PbTeS₃ (space group P2₁2₁2₁), temperature: 300; DFT-r2SCAN; largest principal value of the r2SCAN BTE lattice thermal conductivity tensor at 300 K: 0.45 W m⁻¹ K⁻¹; smallest principal value of the lattice thermal conductivity tensor at 300 K from the Boltzmann transport equation with r²SCAN: 0.37 W m⁻¹ K⁻¹; ratio of largest to smallest principal lattice thermal conductivity at 300 K from the phonon Boltzmann equation at the r²SCAN level: 1.24; average lattice thermal conductivity κL at 300 K without isotope scattering (Boltzmann transport equation, r2SCAN): 0.41 W m⁻¹ K⁻¹; mean phonon Γ/ω (r2SCAN, 300 K): 7.7 %; wave-like tunneling fraction of the lattice thermal conductivity at 300 K calculated with r2SCAN: 49 %
LuSBr (space group Pbcn), temperature: 300; r2SCAN+D4; largest principal value of the r2SCAN BTE lattice thermal conductivity tensor at 300 K: 4.81 W m⁻¹ K⁻¹; average lattice thermal conductivity κL at 300 K without isotope scattering (Boltzmann transport equation, r2SCAN): 3.32 W m⁻¹ K⁻¹; proportion of heat-carrying phonon scattering due to four-phonon interactions in an r2SCAN BTE calculation at 300 K: 17 %; Λ at κ_cum/κL = 0.5 (r2SCAN phonon BTE, 300 K): 48.7 nm
LaLuO3 (space group Pnma), temperature: 300; DFT-r2SCAN; largest principal value of the r2SCAN BTE lattice thermal conductivity tensor at 300 K: 2.88 W m⁻¹ K⁻¹; average lattice thermal conductivity κL at 300 K without isotope scattering (Boltzmann transport equation, r2SCAN): 2.83 W m⁻¹ K⁻¹; proportion of heat-carrying phonon scattering due to four-phonon interactions in an r2SCAN BTE calculation at 300 K: 19 %; Λ at κ_cum/κL = 0.5 (r2SCAN phonon BTE, 300 K): 39.8 nm
Rb₂Ge₂Se₅ (space group C2/c), temperature: 300; r2SCAN+rVV10; largest principal value of the r2SCAN BTE lattice thermal conductivity tensor at 300 K: 0.32 W m⁻¹ K⁻¹; average lattice thermal conductivity κL at 300 K without isotope scattering (Boltzmann transport equation, r2SCAN): 0.26 W m⁻¹ K⁻¹; proportion of heat-carrying phonon scattering due to four-phonon interactions in an r2SCAN BTE calculation at 300 K: 23 %; Λ at κ_cum/κL = 0.5 (r2SCAN phonon BTE, 300 K): 4.7 nm; phononic thermal conductivity κph parallel to the crystallographic a axis at 300 K from the BTE at the r2SCAN level: 0.28 W m⁻¹ K⁻¹; BTE-calculated b-direction phonon thermal conductivity κph at 300 K in r2SCAN: 0.24 W m⁻¹ K⁻¹